DFT results

Within r2SCAN+rVV10, a free-standing (011) film of 8 cation layers cut from polar orthorhombic (Pca21) HfO2 (polar axis c, with 1 × (3 O replaced by 2 N) on each face per 37 Å² cell) (remark: not checked against measurements) is found to have a layer-averaged cation Bader charge (cation layer 1, numbered from the positive face of the polarisation) of 2.44 e, a layer-averaged cation Bader charge (cation layer 2, numbered from the positive face of the polarisation) of 2.58 e, a layer-averaged cation Bader charge (cation layer 3, numbered from the positive face of the polarisation) of 2.63 e, a layer-averaged cation Bader charge (cation layer 4, numbered from the positive face of the polarisation) of 2.66 e, a layer-averaged cation Bader charge (cation layer 5, numbered from the positive face of the polarisation) of 2.66 e and a layer-averaged cation Bader charge (cation layer 6, numbered from the positive face of the polarisation) of 2.60 e.
a vacuum-separated ZrO2 (101) slab containing 5 cation planes and constructed from the tetragonal structure (space group P42/nmc) (4 oxygen per 45 Å² of each face exchanged for 2 fluorine apiece, indices for lattice parameters 3.6, 3.6 and 5.2 Å) was studied in r2SCAN+rVV10 (remark: not checked against measurements; it may have no barrier to the lower form; only metastable), where its ⟨q_Bader⟩ of cations in cation layer 1 (surface layer = 1, average of both faces) equals 2.76 e, its ⟨q_Bader⟩ of cations in cation layer 2 (surface layer = 1, average of both faces) equals 2.68 e and its ⟨q_Bader⟩ of cations in cation layer 3 (surface layer = 1, average of both faces) equals 2.69 e.
Within r2SCAN+rVV10, a freestanding Hf0.5Zr0.5O2 membrane with (010) faces and 6 cation layers, derived from the polar oIII polymorph (Pca2_1) (P ∥ c, alternating Hf/Zr planes, ε_biaxial = +1.5%, clean) (remark: not checked against measurements; it may have no barrier to the lower form; only metastable) is found to have a ⟨q_Bader⟩ of cations in cation layer 1 (surface layer = 1, average of both faces) of 2.57 e, a ⟨q_Bader⟩ of cations in cation layer 2 (surface layer = 1, average of both faces) of 2.66 e and a ⟨q_Bader⟩ of cations in cation layer 3 (surface layer = 1, average of both faces) of 2.68 e.